Simulation summary

| Compound | Symmetry | System | Method | Remark | Result |
|---|---|---|---|---|---|
| Mo3Si (trimolybdenum silicide) | #223 | vacancy-assisted Ta migration, Mo-site species + V_Mo pair, chemical-potential range cut off by elemental precipitation or spontaneous vacancies, stability against other compounds not imposed | RPBE on r2SCAN geometries | the same calculation in r2SCAN missed its lab check; an upper bound; diffusion in real samples may be far faster | Ea for diffusion, equilibrium cv, Mo-rich 5.04 eV; Ea for diffusion, equilibrium cv, Si-rich 4.63 eV |
| amorphous In-Ga oxide (In:Ga = 1:5) | - | In atom (bonded to 5 O; to 6 O without the defect; 2.52 Å from the defect) at an O vacancy (charge +2; the missing O was bonded to 1 In and 2 Ga; nearest metals Ga at 1.7 Å, Ga at 2.3 Å, In at 2.5 Å, Ga at 3.0 Å and Ga at 3.2 Å) | LAK on r2SCAN geometries | such values missed their lab check, which had only other elements; a learned potential made the glass | ¹¹⁵In nuclear quadrupole coupling constant (C_Q) 253 MHz |